Calculations on ZnSnTe2 in P3m1 with rVV10 yield a heat of formation of -0.24 eV atom⁻¹.
Calculations on CdNa2GeS4 in I-42m with DFT (LDA) (remark: doubtful: it includes the strain energy of another functional's geometry) yield a heat of formation of -0.84 eV atom⁻¹.
Calculations on BaMg2SbBi in P3m1 with DFT-PBEsol yield a heat of formation of -0.71 eV atom⁻¹.
With DFT-HSE06, we obtain for ZrZnSn2 in P4/mmm a heat of formation of -0.19 eV atom⁻¹.
With DFT-r2SCAN, we obtain for ordered Sn1.5Ge1.5C2 in R3m a heat of formation of 0.91 eV atom⁻¹.
Calculations on AgY2Si in Fm-3m with DFT-HSE06 yield a heat of formation of -0.51 eV atom⁻¹.
Calculations on HfPdAgSi2 in I-4m2 with DFT-HSE06 yield a heat of formation of -0.46 eV atom⁻¹.
With PET-OMAD-S (machine-learned potential), we obtain for SnGe4Si in P3m1 a heat of formation of 0.05 eV atom⁻¹.
Calculations on LaIrSb in I41md with DFT-r2SCAN yield a heat of formation of -0.97 eV atom⁻¹.
With DFT-PBEsol, we obtain for AlAcK2Se4 in P2/m a heat of formation of -1.28 eV atom⁻¹.
Calculations on SrGeF in R-3m with DFT-PBEsol yield a heat of formation of -2.21 eV atom⁻¹.
Calculations on ZnHgCd2Se4 in R3m with DFT (LDA) yield a heat of formation of -0.44 eV atom⁻¹.
Calculations on AlNaS2 in R3m with DFT-PBEsol yield a heat of formation of -1.21 eV atom⁻¹.
With DFT-PBEsol, we obtain for SrCuGe in P-6m2 a heat of formation of -0.41 eV atom⁻¹.
With DFT-PBEsol, we obtain for Ga2TiHfZr8 in I4/mmm a heat of formation of -0.16 eV atom⁻¹.
Calculations on SnInSb in P63mc with DFT (LDA) yield a heat of formation of -0.01 eV atom⁻¹.